Compound  Symmetry  System  Method  Remark  Substitution energy E_sub [eV]
Bi3STe2  P-3m1  niobium-on-bismuth substitution (next to 3 S), sublattice concentration 1/18  rVV10  -  -0.03
TaNb2CrN2  P4/nmm  Ni substituting for Cr, 1 in 8  DFT-HSE06  -  0.45
α-NiMoO4  C2/m  Ti substituting for Mo (site 1 of 2), 1 in 4  optB88-vdW  doubtful: it includes the strain energy of another functional's geometry  -0.96
K3O9PbTa2  P-3m1  barium-on-potassium substitution (site 1 of 2), sublattice concentration 1/6  r2SCAN-L  doubtful: it includes the strain energy of another functional's geometry  -4.54
Fe9ScTa2  C2/m  lead-on-tantalum substitution, sublattice concentration 1/6  MACE-MPA-0 (machine-learned potential)  -  2.12
Ag2Cu  C2/m  In substituting for Ag (site 3 of 3), 1 in 24  r2SCAN+SOC  doubtful: it includes the strain energy of another functional's geometry  -0.27
Ca3Ir2Si4  C2/m  Sr substituting for Ca (8-fold site), 1 in 9  DFT-r2SCAN  -  0.03
AlAs2Ga3Sb2  C2  zinc-on-gallium substitution (site 2 of 2), sublattice concentration 1/12  r2SCAN+rVV10+SOC  doubtful: it includes the strain energy of another functional's geometry  0.57
BaCaLi2P2  P-3m1  strontium-on-barium substitution, sublattice concentration 1/4  DFT-r2SCAN  -  -0.02
Cd3Se2Te3Zn2  Cm  mercury-on-cadmium substitution (next to 4 Se), sublattice concentration 1/9  DFT-r2SCAN  -  1.03
Al4CO4  Cmc21  S substituting for C, 1 in 4  DFT-HSE06  -  2.99
Nb4Ta3Zr  P4/mmm  titanium-on-zirconium substitution, sublattice concentration 1/4  DFT-PBEsol  -  -0.19